First-principles data

At the DFT (r2SCAN) level, InO(OH) (space group P213) shows a shear modulus of 76.4 GPa, a Young's modulus of 197 GPa, a Poisson's ratio of 0.29, a ρ of 6.44 g/cm³, a bulk modulus B of 155 GPa and an AU of 0.01. As measured, InO(OH) (Pmn21) has a density of 6.25 g/cm³ (X-ray density). At the r2SCAN+rVV10 level, C8H18S2Te (space group C2/c) shows a me* of 1.90 m_0. At the DFT (r2SCAN) level, TiPd8Al2 (space group Immm) shows an average interband contribution to Im(ε) in the 800–2500 nm range of 35. According to r2SCAN+U, potassium hexafluoromolybdate(III) (K3MoF6) (space group Fm-3m) has a mean atomic volume of 18.4 Å³ per atom. At the r2SCAN+rVV10 level, 1T-platinum(IV) sulfide shows a S-site Vzz of -5.92 ×10²¹ V/m², an EFG asymmetry (S) of 0.00, a magnitude of the S quadrupole coupling constant of 9.93 MHz and a highest S NQR frequency of 4.96 MHz. According to r2SCAN+U+rVV10, Cs2NaCrBr6 (space group P-3m1) has a mean Bader effective charge QB of Cs of 0.86 e, a mean Bader effective charge QB of Na of 0.86 e, a mean Bader effective charge QB of Cr of 1.49 e and a mean Bader effective charge QB of Br of -0.68 e. According to DFT (r2SCAN), GdCuO3 (space group Pnma) has a largest sphere-integrated spin magnetic moment of 6.88 Bohr magnetons and a relative energy of the lowest-lying non-altermagnetic spin structure (lowest altermagnet taken as zero) of -0.9 meV per magnetic atom. According to r2SCAN+rVV10, HgAsS2 (space group C2) has an energy above the convex hull of 47 meV per atom, a cohesive energy of 2.64 eV/atom, a ρ of 5.79 g/cm³ and a formation energy E_f calculated with spin–orbit coupling (SOC) of -0.158 eV/atom. According to DFT (r2SCAN), Y5Ru2Bi (space group I4/mcm) has a DOS at the Fermi level of 0.87 per eV per atom. According to DFT (r2SCAN), Zn3In4 (space group P6/mmm) has a ρλ product along the least favorable axis of 10.3 ×10⁻¹⁶ Ω m². At the DFT (r2SCAN) level, Y3Cu2Ga (space group P-3m1) shows a number of 4d electrons per yttrium atom in filled states of 2.2, an EF-referenced center of mass of the occupied Y 4d partial DOS of -2.08 eV, a number of 3d electrons per copper atom in filled states of 9.7, an EF-referenced center of mass of the occupied Cu 3d partial DOS of -3.12 eV, a number of 4s electrons per gallium atom in filled states of 1.2 and an EF-referenced center of mass of the occupied Ga 4s partial DOS of -6.46 eV. According to DFT (r2SCAN), Ba2Au2Al6Ge3 (space group I4mm) has a volume-normalised absorption cross-section of a small spherical particle in water over 400–700 nm of 10 μm²/μm³ and a volume-normalised absorption cross-section of a small spherical particle in water over 700–1350 nm of 6.0 μm²/μm³.